Calculated properties

Task: estimate the DFT-r2SCAN result for PbBi12O20 sillenite.
Answer: density-of-states mass of the electrons 5.55 mₑ, electron mass in the lightest direction 5.53 mₑ, electron mass in the heaviest direction 5.53 mₑ, electrons' distance to the next band at their edge 1.59 eV, density-of-states mass of the holes 2.54 mₑ and hole mass in the lightest direction 1.31 mₑ

Q: What does DFT-r2SCAN give for RhIrAl2 (Fm-3m)?
A: The density is 10.88 g/cm³, the energy above competing phases is -3 meV/atom, the cohesive energy is 6.04 eV/atom and the states at Fermi level is 0.29 per eV per atom.

Task: estimate the DFT-r2SCAN result for BaPdAs (P63/mmc).
Answer: resistivity at 300 K of a square wire 8 nm wide in r2SCAN 34.2 μΩ cm

Q: What does an independent-particle absorption spectrum (r2SCAN+rVV10, shifted to HSE06's gap) give for RbAgBr2 (Cmcm)?
A: The birefringence at 589 nm is 0.041, the refractive index at 589 nm is 1.87 and the computed height of the onset of absorption above the band gap is 0.17 eV.

Q: What does DFT-r2SCAN give for Ca2Hg3Zn2F10 (P-1)?
A: The volume is 15.6 Å³ per atom.

Task: estimate the DFT-r2SCAN result for Ti2Ru (I4/mmm).
Answer: volume 15.2 Å³ per atom

Task: estimate the r2SCAN+rVV10 result for CaCl2 (Pa-3).
Answer: net magnetic moment 0.00 μB per atom

Q: What does a constant relaxation time in r2SCAN give for ZnAuPS4 (I-4) (temperature: 300, doping: 19)?
A: The Seebeck coefficient with 10¹⁹ electrons per cm³ at 300 K from the bands alone is -156 μV/K and the Seebeck coefficient with 10¹⁹ holes per cm³ at 300 K from the bands alone is 439 μV/K.

Task: estimate the r2SCAN+rVV10 result for Cs4TaP3 (Immm).
Answer: net magnetic moment 0.00 μB per atom

Q: What does r2SCAN+rVV10 give for Ca2InN (Cmcm)?
A: The share of sunlight that a flat surface absorbs is 52 %, the plasmonic quality −ε1/ε2 at 633 nm is 0.00 and the reflectance at 633 nm is 47 %.

Task: estimate the anisotropic Eliashberg theory in PBEsol result for La2Th (P63mc).
Answer: superconducting temperature by anisotropic Eliashberg theory 6.8 K

Q: What does r2SCAN+rVV10 give for Ba2IrH5 (I4mm)?
A: The density is 6.09 g/cm³, the energy above competing phases is 4 meV/atom and the cohesive energy is 3.63 eV/atom.

Q: What does DFT-HSE06 give for alpha-BaZn2P2?
A: The computed band gap is 0.90 eV.

Q: What does phonons alone in r2SCAN, at 300 K give for KCaPd2H4 (P4/mmm)?
A: The mean free path of electrons at 300 K in r2SCAN is 30.0 nm.

Task: estimate the DFT-r2SCAN result for IrAl3 (P63/mmc).
Answer: volume 15.3 Å³ per atom

Task: estimate the phonons alone in r2SCAN, at 300 K result for LiRhIn2 (Fm-3m).
Answer: mean free path of electrons at 300 K in r2SCAN 11.3 nm